{"formula": "BaSrFe2Rh2P4", "sg": "C222", "xc": "GGA-PBEsol", "density of states within about 0.4 eV of the Fermi level [states/eV per atom]": 0.455, "shear modulus (Hill average) [GPa]": 57.32, "Young's modulus (Hill average) [GPa]": 144.1, "highest zone-centre vibration of the computed cell [cm⁻¹]": 430.1, "energy of mixing from BaFeRhP2 and SrFeRhP2 in the I-4m2 structure [meV/atom]": 6.769, "Poisson's ratio (Hill average)": 0.257}
{"formula": "tetragonal WTiN", "sg": "I4_1md", "case": "sulfur replacing nitrogen (S_N), sublattice concentration 1/10", "xc": "r²SCAN", "density of states within about 0.4 eV of the Fermi level [states/eV per atom]": 0.508}
{"formula": "cubic PtCoSi", "sg": "F-43m", "xc": "GGA-PBEsol", "density of states within about 0.4 eV of the Fermi level [states/eV per atom]": 0.630}
{"formula": "CrFe2Al", "sg": "P4/mmm", "case": "Ti substituting for Cr, 1 in 8", "xc": "r²SCAN", "remark": "doubtful: the cells may be in different spin or electronic states, so their differences needn't come from the stated change", "density of states within about 0.4 eV of the Fermi level [states/eV per atom]": 0.729, "spin polarisation near the Fermi level [%]": 11.40, "net spin moment of the cell [μB]": 4.322, "largest spin moment on one atom [μB]": 1.732}